Calculated properties

## Na2PtO2 in Immm, +2.4% biaxial strain in the (001) plane
PET-OMAD-S (machine-learned potential) results
remark: without LO-TO splitting
highest zone-center phonon: 545 cm⁻¹

## Cd1 O2 Zn1 in No. 156, under biaxial strain of +1% in the (0001) plane
PBE results
remark: without LO-TO splitting
highest zone-center phonon: 500 cm⁻¹

## Cd3Se2Te in Cmc21, -1.2% uniaxial strain along [100]
bond-order (force field) results
remark: without LO-TO splitting
highest zone-center phonon: 224 cm⁻¹

## Ge1 O4 Sn1, freestanding sheet, ε = +1.6% along the shortest lattice translation, zero transverse strain
rigid-ion Morse (force field) results
remark: without LO-TO splitting
highest zone-center phonon: 785 cm⁻¹